DFT results

[r2SCAN+SOC] AuAg2 (#70), Cd-on-Ag substitution (CdAg) (next to 8 Ag and 4 Au), sublattice concentration 1/16: mean density of states in a window of roughly ±0.4 eV centred on EF = 0.275 states/eV per atom
[OFR2] SrPdZnGe2(100) surface (#119), film thickness 8.5 Å (remark: doubtful): mean density of states in a window of roughly ±0.2 eV centred on EF = 0.432 states/eV per atom
[PET-MAD-S 1.6 (machine-learned potential)] Hf3TiP5 (#8): aggregate shear-wave velocity VS = 3.324 km/s, elastic Debye temperature θD = 412.4 K
[HSE06] BaSn2O3 (#74): theoretical lowest direct band-gap energy E_dir = 1.443 eV
[HSE06+D3(BJ)] HfTa2Se6 (#12), 2D form, 1-layer: WF = 5.0 eV
[PBEsol] Ti2WRh (#123): enthalpy of formation = -0.5 eV per atom
[HSE06] Rb2Cu2STe (#38), As-on-S substitution (AsS), sublattice concentration 1/6: substitution energy E_sub = 2.2 eV
[PBEsol] Al2B3P4As (#160): elastic Debye temperature θD = 649.6 K
[HISS] MnAuO3 (#11) (remark: not the ground state): largest on-site spin moment = 3.490 μ_B
[LDA] PbSn2S2Se(001) surface (#36), film thickness 8.8 Å: EA = 4.0 eV
[r2SCAN] Zr2PdSb3 (#115), neutral Sb vacancy defect (VSb) (5-fold site), 24-atom cell, μi = μi(pure element): formation energy E_f = 2.4 eV
[SevenNet-l3i5 (machine-learned potential)] Ti2CoCu (#99) (remark: doubtful: it relaxed to a cell whose proportions differ from the given one's by over 8%): Hill-averaged shear modulus GH = 55.83 GPa, Hill-averaged Young's modulus = 153.1 GPa, second-order elastic constant C11 = 234.3 GPa, second-order elastic constant C12 = 185.3 GPa, second-order elastic constant C13 = 167.6 GPa, second-order elastic constant C33 = 274.4 GPa
[HSE12s] AuZn5(010) surface (#11), film thickness 12.0 Å (remark: doubtful: it includes the strain energy of another functional's geometry): specific surface energy = 0.9 J m-2
[PBEsol] CaRuCoAs2 (I-4m2): B0 = 68 GPa
[r2SCAN+rVV10+SOC] NbPt2(110) surface (#139), film thickness 11.9 Å (remark: doubtful: it includes the strain energy of another functional's geometry): specific surface energy = 2.2 J m-2
[PBEsol] PdCd (P4/mmm), neutral Cd vacancy, 32-atom cell: mean density of states in a window of roughly ±0.4 eV centred on EF = 0.261 states/eV per atom
[r2SCAN] Ta9Re2Si16 (P1), close pair: mean density of states in a window of roughly ±0.4 eV centred on EF = 0.322 states/eV per atom, pair interaction energy (negative = attractive) = -1.359 eV
[PBEsol] La2ScPt2 (P4/mbm), Co substituting for Pt, 1 in 12: substitution energy E_sub = 2.2 eV
[r2SCAN+rVV10] L10 PtHg(110) surface, film thickness 8.4 Å: specific surface energy = 1.3 J m-2
[PBEsol] NaAgGaAlO4 (I-4): theoretical density = 4.718 g/cm3, mean nearest-neighbour distance = 1.922 Å, lattice constant a = 4.991 Å, c-axis length = 8.238 Å, average distance between Ag and its 4 nearest neighbours = 2.346 Å, average distance between Na and its 4 nearest neighbours = 2.319 Å
[DD-RSH-CAM] magnesium zirconate (MgZrO3) (#148), Li-on-Mg substitution (LiMg), sublattice concentration 1/8: theoretical largest energy gap near the Fermi level = 5.947 eV, theoretical electronic gap between occupied and empty levels = 1.192 eV, M_tot per cell = 1 μ_B, largest on-site spin moment = 0.269 μ_B
[r2SCAN+D3(BJ)] Bi2S2Se (R-3m), sheet, 1 layer: cleavage energy Ecl = 0.3 J m-2
[r2SCAN] TaNiB(001) surface (#63), film thickness 4.6 Å (remark: doubtful): mean density of states in a window of roughly ±0.2 eV centred on EF = 0.790 states/eV per atom
[r2SCAN] In2AlP2As (#156), neutral antisite Al on the In sublattice (AlIn) (site 3 of 4), 48 atoms per supercell: average outward breathing displacement of the defect's nearest neighbours = -0.137 Å, largest displacement of a host atom = 0.152 Å